First-principles data

- bare α-Al2O3(0001), surface Al atom (bonded to 3 O, and to C of the adsorbate; 0.4 Å above the adsorbate-free surface's top heavy atom) beside intact adsorbed pyrrole, coverage 0.73 per nm²: r2SCAN+rVV10 shortest bond length Al-O 1.72 Å, longest bond length Al-O 1.73 Å, bond length Al-C (to the adsorbate) 2.23 Å